With optB88-vdW, we obtain for BaPd2Au in R-3m, no. 166 a DOS within ~0.2 eV of E_F of 0.389 states/eV per atom and an average v_F of 7.434 10⁵ m/s.
Calculations on BaMg5Au2(010) in Immm, no. 71 (12.4 Å film) with LDA yield a DOS within ~0.2 eV of E_F of 0.540 states/eV per atom.
Calculations on CoNiCu2 in P3m1 with MACE-MPA-0 (machine-learned potential) yield a lowest zone-center optical phonon frequency (negative if imaginary) of 83.35 1/cm.
With HSE06, we obtain for RhCoZnSn in F-43m a theoretical electronic band gap of 0.00 eV.
With MACE-MPA-0 (machine-learned potential), we obtain for ZrTa2AlC4 in P1, no. 1 an isotropic shear modulus μ (Hill approximation) of 157.0 GPa, a Young's modulus (Voigt–Reuss–Hill average) of 397.4 GPa, a frequency of the highest optical mode at Γ in the computed cell of 715.4 1/cm, a Voigt-Reuss-Hill Poisson ratio ν_VRH of 0.266, a longitudinal sound velocity v_l (polycrystalline) of 7.161 km s⁻¹ and a v_t (polycrystal) of 4.046 km s⁻¹.
With r2SCAN, we obtain for the neutral Ag_Sn defect (site 1 of 2) in Ag12GaSn3 in P4/mmm, no. 123 (32-atom cell, from the pure elements) (remark: doubtful) a formation enthalpy of -0.08 eV.
Calculations on Ta4CN(010) in C2/m, no. 12 (6.2 Å film) with r2SCAN+D3(BJ) yield a theoretical electronic band gap of 0.00 eV.
Calculations on P substituting for S in InGaSSe in C2/m (1 in 6) with HSE06+D3(BJ) (remark: doubtful: it relaxed to a cell whose proportions differ from the given one's by over 8%) yield a theoretical largest gap near E_F of 1.027 eV, a theoretical HOMO-LUMO gap of 0.569 eV, a net spin magnetic moment per cell of 1 μB and a maximum spin magnetic moment on a single atom of 0.397 μB.
Calculations on the neutral V_Ge defect (4-fold site) in La2Rh4AlGe3 in P-4m2, no. 115 (30-atom cell) with r2SCAN yield a DOS within ~0.4 eV of E_F of 0.486 states/eV per atom.
With HSE06, we obtain for NbCrN(110) in P4/nmm, no. 129 (6.4 Å film) (remark: doubtful: the k-mesh, or the interpolation on it, may be too coarse) a work function φ of 3.68 eV.
Calculations on a neutral Cu vacancy (12-fold site) in Zr5Cu3 in P4/mmm (32-atom cell, Cu-rich) with PET-OMAD-S (machine-learned potential) (remark: doubtful: the cells may differ in a second way, such as a distortion that only some of them made, so their differences needn't come from the stated change) yield a formation enthalpy of 0.86 eV.
With LDA, we obtain for the neutral Pd_Pt defect in Ba4PtPd2 in I-42d, no. 122 (28-atom cell, from the pure elements) (remark: doubtful: it includes the strain energy of another functional's geometry) a formation enthalpy of 0.32 eV.
Calculations on IrZnGa4 in I4/mcm, no. 140 with TM yield a DOS within ~0.4 eV of E_F of 0.418 states/eV per atom.
Calculations on Nb10PtAu in P-1, no. 2 with BEEF-vdW yield a DOS within ~0.4 eV of E_F of 0.921 states/eV per atom.
With r2SCAN, we obtain for HfGe(001) in Fm-3m, no. 225 (16.1 Å film) a DOS within ~0.2 eV of E_F of 0.192 states/eV per atom.
With r2SCAN, we obtain for Sr2CaPdAl3Ge2 in Amm2 a v_t (polycrystal) of 2.964 km s⁻¹ and a θ_D from the mean sound velocity of 347.8 K.